Crystal	Case	Theory	Remark	Result
the gas-phase dissociative electron attachment e⁻ + Sb(NEtMe)2(OH) → Sb(NEtMe)2 + OH⁻	-	B2GP-PLYP-D3(BJ)//ωB97X-D3(BJ)	not checked against measurements	thermodynamic threshold (T = 0 K) 1.91 eV
AlHI₂(a) → AlI₂(a) + H(a) on the Al-terminated (101̄1) face of Ni₂Al₃	-	r²SCAN+rVV10//rev-vdW-DF2	the same calculation in rev-vdW-DF2 missed its lab check	activation barrier relative to the adsorbed reactant 0.60 eV; ETS − E(gas-phase reactant) -2.22 eV
(112̄0) facet of α-AlF₃	reaction AlI2* + F* → Al vacancy + AlFI2(g) at a top Al atom (originally bonded to 5 F), in-plane supercell area: 1.39 nm2	r²SCAN+rVV10	not checked against measurements; a state may be metastable	etch product desorption energy 3.63 eV
reaction Pt(CH2)(CH3)(cod)* → Pt(CH3)(cod)* + CH2* on Pt(111)	cod: 1,5-cyclooctadiene	harmonic transition-state theory on RPBE//rev-vdW-DF2	-	log10 of the reverse rate constant in s⁻¹ at 300 °C, per site at unit coverages 4.8